At the r2SCAN+rVV10 level, the CuInTe2(103) (I-42d)/AgAlTe2(103) (I-42d) heterojunction, lattice match 2 (remark: not checked against measurements) shows a VBM of CuInTe2 relative to AgAlTe2 of 0.56 eV and a CBM of CuInTe2 relative to AgAlTe2 of -0.73 eV.